First-principles data

iron aluminum boride (Fe₃Al₂B₂) (#65), (110) slab, 8.5 Å thick film; HISS; computed band gap 0.00 eV
Ti₂Sn intermetallic (#63), (001) slab, 11.1 Å thick film; r2SCAN+D3(BJ); surface energy 2.05 J/m2
Mg₄Ag₂Cu intermetallic (#166), Al-for-Mg substitution (11-fold site), 1/16 substitution; DFT-r2SCAN; substitution energy -0.02 eV
Au3GeSb (P-1); DFT-HSE06 (remark: doubtful: it includes the strain energy of another functional's geometry); formation energy 0.07 eV/atom
Sc₅SnBi₄ intermetallic (#87), As-for-Bi substitution, 1/12 substitution; DFT (LDA); density of states within about 0.4 eV of the Fermi level 0.378 states/eV per atom
Sc₄PdIn₃ intermetallic, (110)-cut slab, about 9 Å thick, orientation given in the ordered crystal's axes, with thallium in place of the outermost indium; DFT-PBEsol; mean distance to the nearest neighbour 2.928 Å; height between the outermost atoms 7.184 Å; distance from a replaced site to the nearest atom of the rest of the film 3.049 Å
Ba2AuIn4Ge3 (P-4m2), neutral In-on-Ba antisite, 30-atom cell, from the pure elements; DFT-HSE06 (remark: doubtful: it includes the strain energy of another functional's geometry); formation energy 2.43 eV
CaFeO₂Cl (#12), (100) slab, 18.7 Å thick film; DFT-PBEsol (remark: not the ground state); work function 4.90 eV
Y₁₂Ni₆Sn intermetallic (#204), neutral Sn-on-Ni antisite defect, 38-atom supercell, referenced to the pure elements; DFT-PBEsol; formation energy 0.03 eV
half-Heusler NaCdAs, Hg-for-Cd substitution, 25% Hg substitution; DFT-HSE06; computed gap between filled and empty levels 0.000 eV
AgCuAl2Te4 (I-42m); PET-OMat-S (machine-learned potential); elastic constant C44 22.86 GPa; Poisson's ratio (Hill average) 0.334; longitudinal speed of sound in a polycrystal 3.665 km/s; transverse speed of sound in a polycrystal 1.830 km/s; elastic Debye temperature 197.5 K
Sc₄AuAg₂In intermetallic (#166), neutral Ag monovacancy, periodic cell with 32 atoms; DFT-HSE06; density of states within about 0.4 eV of the Fermi level 0.549 states/eV per atom
TeO2 (Fdd2), (010) surface, 10.6 Å film; r2SCAN+D4; ionization energy 6.10 eV
BaCuCrTe3 (P21/m), (010) surface, 4.2 Å film; r2SCAN+rVV10; electron affinity 4.55 eV
FeCo₃PtNi₃ intermetallic (#10); DFT-PBEsol; lattice constant a 5.029 Å; lattice constant b 3.510 Å; lattice constant c 5.067 Å
silica (SiO₂) (#12), Mg-for-Si substitution (site 1 of 2), 1/12 substitution; TM; net spin moment of the cell 2 μB; largest spin moment on one atom 0.325 μB